compound & symmetry & method & magnetic moment per atom [μB per atom] \\
\hline
half-Heusler MgNiBi & F-43m & DFT-r2SCAN & 0.00 \\
NaYTiO4 & Pbcm & DFT-r2SCAN & 0.00 \\
Ra2ScGaO5 & P63/mmc & DFT-r2SCAN & 0.00 \\
LiAlO2 (lithium aluminum oxide) & C2/c & DFT-r2SCAN & 0.00 \\